{"compound": "gaseous Re(CH3N(CH3)NH)Cl4", "method": "r2SCAN-D4//ωB97X-D3(BJ)", "remark": "the singlet is spin-contaminated, so the true gap may be twice this; strong spin-orbit coupling is left out", "energy of the singlet relative to the triplet [kJ/mol]": 46.1}
{"compound": "gaseous NiH(dmap)", "system": "dmap: 1-dimethylamino-2-propoxide", "method": "PW6B95-D3(BJ)//ωB97X-D3(BJ)", "remark": "the singlet is spin-contaminated, so the true gap may be twice this", "energy of the singlet relative to the triplet [kJ/mol]": 27.3}
{"compound": "gaseous Mo(NH2O)(acac)2(OH)", "system": "acac: acetylacetonate", "method": "PBE0-D3(BJ)//ωB97X-D3(BJ)", "remark": "the singlet is spin-contaminated, so the true gap may be twice this", "energy of the singlet relative to the triplet [kJ/mol]": 17.3}
{"compound": "gaseous Pt(CH3CH(CH3)O)F5", "method": "ωB97M-V//ωB97X-D3(BJ)", "remark": "the singlet is spin-contaminated, so the true gap may be twice this; a species has a lower, rearranged form; strong spin-orbit coupling is left out", "energy of the singlet relative to the triplet [kJ/mol]": 1.7}
{"compound": "gaseous Ni(CH3C(O)O)Cp", "method": "PBE0-D3(BJ)//ωB97X-D3(BJ)", "remark": "the singlet is spin-contaminated, so the true gap may be twice this", "energy of the singlet relative to the triplet [kJ/mol]": 26.0}
{"compound": "gaseous Re(N(CH3)2)Cl4", "method": "PW6B95-D3(BJ)//ωB97X-D3(BJ)", "remark": "the singlet is spin-contaminated, so the true gap may be twice this; strong spin-orbit coupling is left out", "energy of the singlet relative to the triplet [kJ/mol]": 28.8}
{"compound": "gaseous Re(SiCl3)Cl4", "method": "PW6B95-D3(BJ)//ωB97X-D3(BJ)", "remark": "the singlet is spin-contaminated, so the true gap may be twice this; strong spin-orbit coupling is left out", "energy of the singlet relative to the triplet [kJ/mol]": 26.1}
{"compound": "gaseous Pt(CH3O)2F4", "method": "PBE0-D3(BJ)//ωB97X-D3(BJ)", "remark": "the singlet is spin-contaminated, so the true gap may be twice this; strong spin-orbit coupling is left out", "energy of the singlet relative to the triplet [kJ/mol]": 1.7}
{"compound": "gaseous Ni(NH2)2", "method": "ωB97M-V//ωB97X-D3(BJ)", "remark": "the singlet is spin-contaminated, so the true gap may be twice this", "energy of the singlet relative to the triplet [kJ/mol]": 30.0}
{"compound": "gaseous Rh(SiClF2)Cl2", "method": "r2SCAN-D4//ωB97X-D3(BJ)", "energy of the singlet relative to the triplet [kJ/mol]": 16.4}